DFT results

Ba₃Li in Fm3̄m
functional: PBEsol
remark: doubtful: the cell and its end members may not have kept one structure
mixing energy relative to Ba and Li in the Im3̄m structure: 121.7 meV atom⁻¹